With PET-OMAD-S (machine-learned potential), we obtain for MgRhZnGa [No. 216] (remark: without LO-TO splitting) a top zone-centre optical mode of 294 1/cm.

Calculations on TaNb2N3 [No. 8] with PET-OMAD-S (machine-learned potential) yield a mean atomic volume of 11 Å3/atom.